Computed values

PBEsol ΔSCF on r2SCAN geometries gives an Al atom (bonded to 4 O at 1.77 to 1.88 Å; 2.6 Å from the defect's centre; 2.5 Å into the amorphous Al2O3 from the electrode's outer plane) at H on O's site (1.0 Å outside the electrode's outer plane) in a stack of Mo(110)/a-Al2O3/Mo(110) (+6.2 O/nm²) (remark: atoms' shifts narrowly missed their lab check; one small model of the interface; the stack has a lower, rebuilt form; the oxide's binding energies are probably too high) a Fermi-level-referenced Al 2p binding energy (calibrated with one measured line) of 74.48 eV.
HSE06 ΔSCF gives an added Al atom (bonded to 5 O at 1.84 to 1.91 Å; 0.3 Å into the amorphous In2O3 from the interface) at Al on In's site with added H (charge +1; 1.0 Å into the amorphous HfO2 from the interface) in a stack of amorphous HfO2 on amorphous In2O3 (remark: atoms' shifts narrowly missed their lab check; one small model of the interface) an Al 2p BE vs. amorphous In2O3 VBM (calibrated to one measured line) of 71.81 eV.
r2SCAN ΔSCF gives an Al atom (bonded to 1 O at 1.84 Å and 8 Ti at 2.67 to 3.21 Å; bonded to the added O; 4.1 Å into the electrode from the electrode's outer plane) at interstitial O (4.0 Å into the electrode from the electrode's outer plane) in a stack of Ti3AlC(001)/a-HfO2/Ti3AlC(001) stack (remark: atoms' shifts narrowly missed their lab check; one small model of the interface; the stack's own moments are left out) a Fermi-level-referenced Al 2p binding energy (calibrated with one measured line) of 72.64 eV.